Computed values

Formula  Symmetry  Case  Functional  Remark  Result  experiment
ZnO  P42/mnm  (100) surface, 5.5 Å film  r2SCAN+D3(BJ)  -  valence band maximum below the vacuum level 5.5 eV  ZnO (P63mc): ionisation energy 7.47 eV (valence band maximum relative to vacuum)
vacancy-ordered double perovskite rubidium hexachlorotellurate  -  -  LAK  -  calculated minimum vertical band gap 3.093 eV  -
rock-salt PbSe  Fm-3m  neutral Se vacancy, 32-atom cell  DFT-PBE  doubtful: the moment doesn't fit the electron count, so bands are partly filled on this k-mesh  net magnetic moment of the simulation cell (spin only) 0.747 Bohr magnetons; highest spin magnetic moment among all atomic sites 0.031 Bohr magnetons  -
Al6As3Sb2P  Cm  -  MACE-MPA-0+D3(BJ) (machine-learned potential)  -  B0 79 GPa  -
orthorhombic zirconia  Pca2_1  (100) surface plane, 5.3 Å thick layer  SevenNet-l3i5+D3(BJ) (machine-learned potential)  doubtful: the cells may differ in a second way, such as a distortion that only some of them made, so their differences needn't come from the stated change  γ_surf 1.3 J/m²  ZrO2 (monoclinic, P21/c): mean surface energy 1.9 J/m² (surface enthalpy, derived from calorimetric data)
trigonal Ge4SnC3  P3m1  neutral point defect V_C (site 3 of 3), 32-atom cell, chemical potentials of the pure elements  DFT-PBE  doubtful  E_form 0.2 eV  -
orthorhombic LiAgF2  Pmn2_1  (100) surface plane, 9.4 Å thick layer  DFT-PBE  -  γ_surf 0.3 J/m²  -
hexagonal TiMoN2  P-6m2  point defect Sn_Mo, 12.5% Sn-doped  DFT (LDA)  -  electronic density of states near the Fermi level (within about 0.4 eV) 0.492 states/eV per atom  -
YAl2N3  P-3m1  (10-10) surface, 8.1 Å film  DFT (r2SCAN)  doubtful: it includes the strain energy of another functional's geometry  γ_surf 2.7 J/m²  -
ordered AlTe0.5Se0.5  -  2D sheet  DFT (r2SCAN)  doubtful  electron affinity 3.6 eV  -
GaSb  -  (10-10) film, about 11 Å thick, with P for the outermost Sb  HSE06@PBE  -  calculated E_gap 0.9 eV  -
alpha-cobalt  -  (0001) surface plane, 6.0 Å thick layer  MACE-MPA-0 (machine-learned potential)  -  γ_surf 2.3 J/m²  Co (β (HCP), P63/mmc): mean surface energy 2.1 J/m²
tetragonal Ag2Sb2Te3Se  I4/mmm  -  SevenNet-l3i5 (machine-learned potential)  -  volume per atom 28 Å³/atom  -
MoSi2-type Hf2Cu  I4/mmm  neutral Hf-on-Cu antisite, under -0.8% of biaxial strain in the (001) plane, 27-atom cell, Cu-rich  rev-vdW-DF2  doubtful: it includes the strain energy of another functional's geometry  E_form 3.1 eV  -
alpha-PbO2-type germanium dioxide  -  (001) surface plane, 9.6 Å thick layer  DFT-PBE  -  valence band maximum below the vacuum level 7.7 eV  -
Ca2SiCO6  R32  -  HSE06@PBE  -  calculated widest DOS gap near the Fermi level EF 5.757 eV; calculated gap between the highest occupied and lowest unoccupied levels 5.757 eV  -